First-principles data

F-covered SiO2(0001) (α-quartz, 9.7 F/nm²), etch step (*O)2SiF2 + CHF3(g) → (*O)SiF3 + *OCHF2 (CHF3 breaking the Si-O back bond), cell area 1.44 nm² by HSE06-D3(BJ)//r2SCAN+rVV10 with a ωB97M-V cluster correction (remark: not checked against measurements) => initial-state adsorption energy Ead (negative for binding) -0.16 eV, product energy relative to the separated reactants 1.31 eV
biaxially strained (−1.5%) clean Si(001)-(2×1), reaction BH3(g) → BH2* + H* (dissociative adsorption) at the two atoms of one dimer (bare Si and bare Si), 2.29 nm² supercell by RPBE//r2SCAN+rVV10 (remark: not checked against measurements) => pre-reaction adsorption energy, negative when bound -1.60 eV, reaction energy from separated reactants to product -1.56 eV
H-terminated 4H-SiC(000-1), reaction H(g) + H* → H2(g) (abstraction by a radical) at a surface C atom, 0.98 nm² supercell by rev-vdW-DF2//r2SCAN+rVV10 (remark: not checked against measurements) => pre-reaction adsorption energy, negative when bound -0.10 eV, energy change on going from the separated reactants to the separated products -0.34 eV, pre-desorption reaction energy, from separated reactants to adsorbed products -0.42 eV, E_des of the gaseous product 0.08 eV
(0001)-oriented β-Si3N4 covered by NH2 and NH species at respective areal densities of 6.0 and 6.0 per nm², etch step (*N)2(*NH)SiH + H2O(g) → (*N)2(*NH)Si(OH) + H2(g) (H2O replacing H), cell area 1.50 nm² by HSE06-D3(BJ)//r2SCAN+rVV10 with a ωB97M-V cluster correction (remark: not checked against measurements) => initial-state adsorption energy Ead (negative for binding) -0.56 eV, ΣE(isolated products) − ΣE(isolated reactants) -1.29 eV, energy change on forming the adsorbed products from the separated reactants -1.37 eV, desorption energy of the gas-phase product 0.08 eV
otherwise H-terminated Si(001)-(2×1), reaction SiH2Cl2(g) → SiH2Cl* + Cl* (dissociative adsorption) at the two atoms of one dimer (bare Ge and bare Ge), 2.36 nm² supercell by ωB97M-V//r2SCAN+rVV10 (remark: not checked against measurements) => pre-reaction adsorption energy, negative when bound -0.53 eV, reaction energy from separated reactants to product -1.79 eV
clean Si0.75Ge0.25(001)-(2×1) surface, pseudomorphically strained to Si (−1.0% strain), reaction SiH2Cl2(g) → SiHCl2* + H* (dissociative adsorption; SiHCl2 goes to the Ge atom and H to the Si atom) at the two atoms of one dimer (bare Si and bare Ge), 2.36 nm² supercell by RPBE//r2SCAN+rVV10 (remark: not checked against measurements; one random arrangement of the alloy) => pre-reaction adsorption energy, negative when bound 0.18 eV, reaction energy from separated reactants to product -1.12 eV
clean Ge(001)-2×1, reaction BH3(g) → BH2* + H* (dissociative adsorption) at neighbouring atoms of two dimers in one row (bare Ge and bare Ge), 2.56 nm² cell by r2SCAN+rVV10 (remark: not checked against measurements) => pre-reaction adsorption energy, negative when bound -1.48 eV, reaction energy from separated reactants to product -1.26 eV
ScF3(100) at its fivefold site, ligand transfer F* + Hacac → acac* + HF, which hands acac to a top Sc atom (originally bonded to 5 F), 1.62 nm² supercell by HSE06-D3(BJ)//r2SCAN+rVV10 (remark: not checked against measurements) => binding energy of the reactant on the surface before reaction (negative if bound) -1.81 eV, energy change of reaction, separated reactants to products after desorption -0.92 eV, energy of the adsorbed product state with respect to the separated reactants -1.75 eV, desorption energy (E_des) of the gas-phase product 0.83 eV